DFT results

Ba3AlO4F (space group Pnma)
functional: HSE06
calculated E_gap: 4.93 eV

rubidium disilicate (Rb2Si2O5) (space group P42/nmc)
functional: r2SCAN
calculated E_gap: 5.21 eV

BaLaY3Si3O13 (space group P63)
functional: HSE06
calculated E_gap: 6.06 eV

Pb7Sb2F20 (space group C2/m)
functional: HSE06
calculated E_gap: 5.70 eV